DFT results

Compound; System; Theory; Remark; Surface energy (mean of both faces) [J/m²]; Magnitude of the difference between its faces' vacuum levels [eV]
free-standing rutile (P42/mnm) TiO2(001) slab with 5 cation layers; bare; r2SCAN on r2SCAN+rVV10 geometries; not checked against measurements; 1.84; 0.00